Computed values

| crystal | case | method | remark | result |
|---|---|---|---|---|
| free-standing (011) slab of polar orthorhombic (Pca21) ZrO2 with 8 cation layers | P ∥ c, 3 × (O → 2 F) per face, 38 Å² cell | r2SCAN+rVV10 | not checked against measurements; includes the effect of the field from its faces' net charge; rough, as the bare film leaves this phase | formation energy of the F-substituted slab from the clean slab and HF with loss of H2O, per O replaced by 2 F (negative if favourable) -1.751 eV |
| free-standing HfO2 slab (parent phase: tetragonal P42/nmc, orientation: (100), cation layers: 8) | orientation given for a 3.6 × 3.6 × 5.2 Å bulk cell, top and bottom each with 2 × (O exchanged for 2 F) per 37 Å² | LDA on r2SCAN+rVV10 geometries | not checked against measurements; it may have no barrier to the lower form; rough, as the bare film leaves this phase; only metastable | formation energy of the F-substituted slab from the clean slab and HF with loss of H2O, per O replaced by 2 F (negative if favourable) -2.109 eV |
| free-standing (001) slab of polar orthorhombic (Pca21) Hf0.5Zr0.5O2 with 6 cation layers | 1 × (H⁺ attached to the negative side, F⁻ to the positive side) per 26 Å² cell, Hf and Zr occupying alternate planes, polar along c | r2SCAN on r2SCAN+rVV10 geometries | not checked against measurements; rough, as the bare film leaves this phase | total-energy change per pair of compensating surface charges, relative to the bare film, with HF consumed (negative if favored) -1.352 eV |